[r²SCAN] O vacancy with added H and OH near the interface of HfO2/SiO2 on Si0.75Ge0.25(001) strained to Si, at a depth of 0.1 Å in a-SiO2 from interface 1, its boundary with the upper Si0.75Ge0.25(001) surface (remark: one site in one model; a lower structure may be missing; not checked against measurements): binding energy (positive if bound) relative to a free H atom and a free OH radical (charge 0 before and after) = 6.20 eV, binding energy (positive if bound) relative to a free H atom and a free OH radical (Fermi level at the VBM of Si0.75Ge0.25) = 6.20 eV, binding energy (positive if bound) relative to a free H atom and a free OH radical (Fermi level at mid-gap of Si0.75Ge0.25) = 6.20 eV, binding energy (positive if bound) relative to a free H atom and a free OH radical (Fermi level at the CBM of Si0.75Ge0.25) = 6.20 eV